DFT results

Calculations on the Sb impurity on the (111) surface of Cu (Fm-3m) (unreconstructed vicinal (557), A-type steps, 12.4 Å terraces, Sb substituting for a step-edge Cu atom, one per 7.6 Å of step length) with PBEsol yield a z − z(unrelaxed step edge) of 0.26 angstrom, a lateral distance from the unrelaxed step edge (positive towards the lower terrace) of 0.08 angstrom and a d_min(Sb-Cu) of 2.60 angstrom.